{"formula": "S7 Sn4 Te1", "case": "neutral vacancy on the Sn sublattice (next to 6 S) in a sheet, 36-atom cell", "xc": "AM05", "remark": "doubtful", "IP [eV]": 6.1}
{"formula": "S6 Se4 Sn5", "sg": "P3m1, no. 156", "case": "neutral vacancy on the S sublattice (site 2 of 6), 45-atom cell, from the pure elements", "xc": "r2SCAN", "remark": "doubtful: it includes the strain energy of another functional's geometry", "E_form [eV]": 1.5}
{"formula": "cesium tetrachloromanganate(II)", "sg": "C2/m, no. 12", "xc": "rSCAN", "maximum atom-resolved spin moment [Bohr magnetons]": 4.405, "observed": "Cs2MnCl4 (α (low-temperature, K2NiF4 type), I4/mmm): ordered moment = 4.9 μB (for Mn, 4.2 K, neutron diffraction)"}
{"formula": "Co1 Gd1 Si3(100) slab", "sg": "I4mm, no. 107", "case": "4.0 Å film", "xc": "PBEsol", "workfunction [eV]": 4.4}
{"formula": "La4 N1 P2 Sb1", "sg": "Cmcm, no. 63", "xc": "PBEsol", "density [g/cm^3]": 5.671, "avg. NN distance r_NN [Å]": 2.679, "a [Å]": 4.212, "lattice constant b [Å]": 14.38, "c lattice constant [Å]": 14.57, "mean bond length at the Sb site for 6-fold coordination [Å]": 3.382}
{"formula": "SnSi2Ge3", "sg": "Pm", "xc": "GFN1-xTB (tight binding)", "incompressibility [GPa]": 72}
{"formula": "Ca1 Ge1 Mg1(100) slab", "sg": "Pnma, no. 62", "case": "18.5 Å film", "xc": "HSE06", "electron affinity [eV]": 1.8}
{"formula": "F3 Ge1 K1", "case": "(100) film, about 14 Å thick (on the ordered crystal's own axes), with Na for the outermost K", "xc": "r2SCAN", "IP [eV]": 6.2}